Computed values

compound	symmetry	case	functional	remark	result
Co2NiPd3	P3m1	on the lattice of Co2NiCu3	DFT-PBEsol	doubtful	MAE (positive for easy axis) 0.116 meV atom⁻¹; Ku 1.713 MJ/m³
BaAgCu2	R-3m, no. 166	-	vdW-DF-C09	-	V/N 22.7 Å3/atom
Ir3GaGe2	P6/mmm, no. 191	-	LDA (VWN)	-	DOS within ~0.2 eV of EF 0.464 states/eV per atom
Co3NiGe4	Pm, no. 6	-	DFT-r2SCAN	-	mass density 8.429 g/cm³; mean distance to the closest neighbouring atom 2.322 Å; a 5.277 Å; lattice parameter b 3.261 Å; lattice constant c 6.021 Å; lattice parameter β (conventional cell) 90.14 deg